{"compound": "hydroxylated m-HfO2(-111) with 2.3 terminal and 2.3 bridging OH groups per nm²", "system": "band of the skeletal bend at C bonded to Mo and O (mixed with the skeletal bend at Mo bonded to five C and O; the 2nd highest in wavenumber of 3 such; one mode per cell) at the reacting site after the step Mo(CO)6 → Mo(CO)5* + CO, computational cell 1.3 nm² in area", "method": "rev-vdW-DF2", "remark": "such values missed their lab check in r2SCAN+rVV10; the product may have lower forms", "harmonic wavenumber [cm-1]": 457}
{"compound": "beta-gallium oxide", "system": "v_Ga-N_O pair, charge +4, at a 4-fold site of Ga and a 4-fold site of O, C1 but nearly Cs symmetry, local vibrational mode: the 2nd highest of 3", "method": "RPBE at r2SCAN's lattice", "remark": "its lab check passed, but had no case like this", "harmonic wavenumber [cm-1]": 1290}
{"compound": "amorphous SiO2 surface carrying 4.1 × 10¹⁴ OH/cm²", "system": "band of the Si-O stretch of OH bonded to Si (mixed with the bend of OH bonded to Si; the higher in wavenumber of 2 such; one mode per cell) at the reacting site before the step O-H* + O-SiH3* → (O)2SiH2* + H2 (earlier: SiH3(NiPr2) binds at O-H and loses NiPr2 as HNiPr2), computational cell 1.5 nm² in area", "method": "r2SCAN+rVV10", "remark": "such values missed their lab check in r2SCAN+rVV10; one small patch, and a learned potential made the glass", "harmonic wavenumber [cm-1]": 987}
{"compound": "α-gallium nitride", "system": "N_i-H_i pair, charge 0, C1 symmetry, local vibrational mode: the 3rd highest of 8, a bend or wag of H across its bond to N", "method": "DFT-r2SCAN", "harmonic wavenumber [cm-1]": 1121, "harmonic wavenumber (¹⁵N in place of ¹⁴N at an N 1.02 Å from the defect's H) [cm-1]": 1119}
{"compound": "Si(100)-(2×1) with coadsorbed NH2 and H (one pair per dimer, all NH2 along one edge of the dimer row)", "system": "band of the bend of SiH bonded to three Si (2 modes per cell) at the reacting site before the step N-H* + SiMe3(NMe2) → N-SiMe3* + HNMe2, computational cell 1.2 nm² in area", "method": "DFT-PBEsol", "harmonic wavenumber (intensity-weighted mean) [cm-1]": 582}
{"compound": "gaseous TaO2H⁻", "system": "doublet, anion of: hydridodioxotantalum", "method": "ωB97X-D3(BJ)", "harmonic wavenumber (mode 1 of 6 in ascending order) [cm-1]": 278, "harmonic wavenumber (mode 2 of 6 in ascending order) [cm-1]": 389, "harmonic wavenumber (mode 3 of 6 in ascending order) [cm-1]": 602, "harmonic wavenumber (mode 4 of 6 in ascending order) [cm-1]": 892, "harmonic wavenumber (mode 5 of 6 in ascending order) [cm-1]": 954, "harmonic wavenumber (mode 6 of 6 in ascending order) [cm-1]": 1647}
{"compound": "otherwise H-terminated Ge(110)", "system": "band of the scissor of AsH2 bonded to Ge (one mode per cell) at the reacting site after the step AsH3(g) → AsH2* + H* (at two bonded surface atoms (bare Ge and bare Ge)), computational cell 1.4 nm² in area", "method": "DFT-PBEsol", "remark": "the product may have lower forms", "harmonic wavenumber [cm-1]": 916}
{"compound": "gaseous SnHF2⁺", "system": "singlet, cation of: difluorohydridotin", "method": "ωB97X-D3(BJ)", "harmonic wavenumber (mode 1 of 6 in ascending order) [cm-1]": 180, "harmonic wavenumber (mode 2 of 6 in ascending order) [cm-1]": 430, "harmonic wavenumber (mode 3 of 6 in ascending order) [cm-1]": 452, "harmonic wavenumber (mode 4 of 6 in ascending order) [cm-1]": 734, "harmonic wavenumber (mode 5 of 6 in ascending order) [cm-1]": 745, "harmonic wavenumber (mode 6 of 6 in ascending order) [cm-1]": 2083}
{"compound": "InGaZnO4", "space_group": "P2/m", "system": "N on O's site next to a vacancy of O, Ga and Zn ordered in rows, charge +1, Cs symmetry, local vibrational mode: the only one", "method": "PBEsol at r2SCAN's lattice", "remark": "its lab check passed, but had no case like this", "harmonic wavenumber [cm-1]": 778}
{"compound": "otherwise H-covered 3C-SiC(001)-2×1", "system": "band of the bend of SiH bonded to two C and Si (the lower in wavenumber of 2 such; one mode per cell) at the reacting site before the step C2H2(g) → C2H2* (at the two atoms of one dimer (bare Si and bare Si)), 1.5 nm² cell", "method": "rev-vdW-DF2", "remark": "less sure, as it couples to atoms that were held", "harmonic wavenumber [cm-1]": 616}
{"compound": "β-Si3N4(0001) with 6.0 NH2 and 6.0 NH per nm²", "system": "band of the rock of CH3 bonded to Si (the highest in wavenumber of 3 such; 2 modes per cell) at the reacting site after the step N-H* + SiMe2(NMe2)2 → N-SiMe2(NMe2)* + HNMe2, 1.5 nm² cell", "method": "rev-vdW-DF2", "remark": "such values missed their lab check in r2SCAN+rVV10; the product may have lower forms", "harmonic wavenumber (intensity-weighted mean) [cm-1]": 827}
{"compound": "gaseous SiBr2⁻", "system": "doublet, anion of: dibromosilylene", "method": "ωB97X-D3(BJ)", "harmonic wavenumber (mode 1 of 3 in ascending order) [cm-1]": 100, "harmonic wavenumber (mode 2 of 3 in ascending order) [cm-1]": 308, "harmonic wavenumber (mode 3 of 3 in ascending order) [cm-1]": 338}
{"compound": "zinc-blende Si0.5Ge0.5", "system": "B_Ge, an ordered alloy, charge -1, Td symmetry, local vibrational mode: the 2nd highest of 2, 3-fold degenerate, in a phonon gap", "method": "HSE06 at r2SCAN's lattice", "remark": "its lab check passed, but had no case like this", "harmonic wavenumber (64-site cell, one k-point) [cm-1]": 293}
{"compound": "wurtzite zinc oxide", "system": "N_O-F_O pair, charge 0, Cs symmetry, local vibrational mode: the highest of 4, mainly a stretch of Zn-N", "method": "RPBE at r2SCAN's lattice", "remark": "its lab check passed, but had no case like this", "harmonic wavenumber (72-site cell, one k-point) [cm-1]": 681}
{"compound": "gaseous IrBr2⁺", "system": "quintet, cation of: iridium dibromide", "method": "ωB97X-D3(BJ)", "remark": "a ground state's spin is unsure", "harmonic wavenumber (mode 1 of 3 in ascending order) [cm-1]": 30, "harmonic wavenumber (mode 2 of 3 in ascending order) [cm-1]": 288, "harmonic wavenumber (mode 3 of 3 in ascending order) [cm-1]": 348}
{"compound": "zinc-blende indium phosphide", "system": "v_P-N_P pair, charge +3, Cs symmetry, local vibrational mode: the highest of 3, mainly a stretch of In-N", "method": "PBEsol at r2SCAN's lattice", "harmonic wavenumber (64-site cell, one k-point) [cm-1]": 493}
{"compound": "(NH2 + H)/AlN(10-10) at full coverage (one NH2 atop each surface Al, one H atop each surface N)", "system": "band of the antisymmetric C-H stretch of CH3 bonded to N (mixed with the C-H stretch of CH3 bonded to N; the lower in wavenumber of 2 such; 5 modes per cell) at the reacting site after the step N-H* + Hf(NMe2)4 → N-Hf(NMe2)3* + HNMe2, computational cell 0.9 nm² in area", "method": "rev-vdW-DF2", "remark": "the product may have lower forms", "harmonic wavenumber (intensity-weighted mean) [cm-1]": 2840}
{"compound": "gaseous ReO2Cl⁺", "system": "doublet, cation of: chlorodioxorhenium", "method": "ωB97X-D3(BJ)", "harmonic wavenumber (mode 1 of 6 in ascending order) [cm-1]": 149, "harmonic wavenumber (mode 2 of 6 in ascending order) [cm-1]": 191, "harmonic wavenumber (mode 3 of 6 in ascending order) [cm-1]": 356, "harmonic wavenumber (mode 4 of 6 in ascending order) [cm-1]": 507, "harmonic wavenumber (mode 5 of 6 in ascending order) [cm-1]": 1093, "harmonic wavenumber (mode 6 of 6 in ascending order) [cm-1]": 1148}
{"compound": "clean (110) surface of molybdenum", "system": "band of the Hf-Cl stretch of Cl bonded to Hf (one mode per cell) at the reacting site after the step HfCl4 → HfCl3* + Cl*, computational cell 1.1 nm² in area", "method": "r2SCAN+rVV10", "remark": "such values missed their lab check in r2SCAN+rVV10; the product may have lower forms", "harmonic wavenumber [cm-1]": 365}
{"compound": "sinoite (disilicon dinitride oxide)", "system": "N_O-F_O pair, charge 0, Cs symmetry, local vibrational mode: the highest of 2, an asymmetric Si-N-Si stretch", "method": "HSE06 at r2SCAN's lattice", "remark": "its lab check passed, but had no case like this", "harmonic wavenumber [cm-1]": 1344}